Computed values

Hf2ZrTiN4 (R3m) by SevenNet-0 (machine-learned potential) => average volume per atom 11.3 Å³/atom